r2SCAN+rVV10 gives Y<sub>3</sub>PoI<sub>7</sub> (P3m1) an energy of formation of -1.57 eV per atom.
r2SCAN gives Co<sub>3</sub>Fe<sub>2</sub>Mn (P4/mmm) a colour CIELAB (L*) of 78, a colour CIELAB (a*) of 1, a colour CIELAB (b*) of 1 and a colour CIELAB (C*) of 1.
r2SCAN+U+rVV10 gives MnF4 (P42/mnm) a hole mass (in the ab plane) of 30 m_e.
r2SCAN predicts that RuFeTaSc (P4mm) has an interband ε2 (3 eV) of 23 and an interband ε2 (5 eV) of 15.
r2SCAN predicts that Ag<sub>2</sub>As<sub>2</sub>O<sub>7</sub> (C2/m) has an energy above hull of 51 meV/atom, a cohesive energy of 3.71 eV/atom and a density of 5.16 g/cm³.
r2SCAN predicts that NdPO4 (P21/c) has an elastic constant (C11) of 271 GPa, an elastic constant (C12) of 73.2 GPa, an elastic constant (C13) of 76.7 GPa, an elastic constant (C22) of 235 GPa, an elastic constant (C23) of 76.3 GPa and an elastic constant (C33) of 202 GPa.
r2SCAN gives Sc<sub>6</sub>Y<sub>2</sub>O (I4/mmm) an energy of formation of -0.60 eV per atom.
r2SCAN+rVV10 gives Cd<sub>2</sub>(C<sub>4</sub>O<sub>4</sub>)(OH)<sub>2</sub> (Pbca) a hole mass (along a) of 6.1 m_e, a hole mass (along c) of 7.2 m_e and a hole mass (along b) of 16 m_e.
r2SCAN+rVV10 gives CsGeTaS<sub>5</sub> (P-1) a mean electron mass of 0.57 electron masses.
r2SCAN predicts that RuMnTi<sub>2</sub> (P4/mmm) has a net moment of 0.17 μB per atom.
r2SCAN gives Hf3Mn2Ga6 (Pmmn) a states at the Fermi level of 0.49 per eV per atom.
r2SCAN+rVV10 predicts that InNiBa<sub>2</sub> (Cm) has a calculated band gap of 0.00 eV.
r2SCAN predicts that InZn<sub>8</sub>Au<sub>6</sub> (R-3) has an energy of formation of -0.20 eV per atom.
r2SCAN predicts that GaPdHf<sub>2</sub> (Amm2) has a calculated band gap with spin-orbit coupling of 0.00 eV.
r2SCAN gives ScCuSi (Pnma) a shear modulus of 68.4 GPa, a Young's modulus of 173 GPa, a Poisson ratio of 0.26, a density of 4.87 g/cm³, a hydrostatic bulk modulus of 121 GPa and a universal anisotropy index of 0.54. As measured, it has a density of 4.81 g/cm³ (TiNiSi type, X-ray density, X-ray diffraction).
r2SCAN gives Sr<sub>2</sub>N<sub>2</sub>S (C2/c) a gap slope with pressure of -4.0 meV/GPa, a calculated gap slope with log volume of 0.22 eV, a calculated least direct gap slope with log volume of 0.26 eV, a log moment slope with log volume of 0.33 and a hydrostatic bulk modulus of 54.6 GPa.
r2SCAN+rVV10 gives Zn2IBr3 (Pmm2) an electron mass within layers of 0.29 m_e, an electron density of states mass of 0.29 m_e, an effective density of conduction states at 300 K of 4e+18 per cm³, a distance to the next conduction band of 1.20 eV, a hole mass of 0.90 m_e and a hole mass within layers of 0.60 m_e.
r2SCAN gives CuSmSi (P6<sub>3</sub>/mmc) a plasma frequency of 2.83 eV, a rms Fermi velocity of 3.48 ×10⁵ m/s, a resistivity times mean free path of 27.7 ×10⁻¹⁶ Ω m², a lowest plasma frequency of 1.46 eV, a highest plasma frequency of 3.31 eV and a resistivity times mean free path along best axis of 20.6 ×10⁻¹⁶ Ω m².
r2SCAN gives AlMo<sub>4</sub>V<sub>5</sub> (P4/mmm) a mean Bader charge (V) of 0.58 e, a mean Bader charge (Mo) of -0.70 e and a mean Bader charge (Al) of -0.08 e.
r2SCAN gives Rh3PdSi2 (Pmc21) a colour CIELAB (L*) of 78, a colour CIELAB (a*) of -2, a colour CIELAB (b*) of 5 and a colour CIELAB (C*) of 6.
r2SCAN gives CoHf<sub>4</sub>Ge (P4/mcc) a mean Bader charge (Hf) of 0.88 e, a mean Bader charge (Co) of -1.95 e and a mean Bader charge (Ge) of -1.57 e.
r2SCAN predicts that HfNi5As (P4/mmm) has a unscreened plasma energy of free electrons of 2.58 eV, a lowest plasmon of 16.97 eV, a sunlight absorbed by an opaque piece of 42 %, a daylight through a 10 nm film of 15 %, a width of hyperbolic range of 0.00 eV and a mean interband ε2 from 800 to 2500 nm of 34.
r2SCAN predicts that Mg<sub>2</sub>LaGeSi (I4mm) has a permittivity at 633 nm (ε1) of 5.7 and a permittivity at 633 nm (ε2) of 18.
r2SCAN+rVV10 predicts that Th<sub>2</sub>YCeSe<sub>4</sub> (P2/m) has a calculated band gap with spin-orbit coupling of 0.00 eV.